Task: estimate the DFT (r2SCAN) result for YVSe2Te2 (P-6m2).
Answer: net magnetization 0.00 Bohr magnetons per atom

Q: What does DFT (PBEsol) give for FeGeSi (Ima2, no. 46) (ferromagnetic order)?
A: The net magnetization is 0.32 Bohr magnetons per atom.

Task: estimate the DFT (PBE) result for MnNi₃C₃ (Pnma, no. 62).
Answer: net magnetization 0.00 Bohr magnetons per atom

Task: estimate the PBE+U result for Sr₂MnTl₂O₆ (I4/mmm, no. 139).
Answer: net magnetization 0.00 Bohr magnetons per atom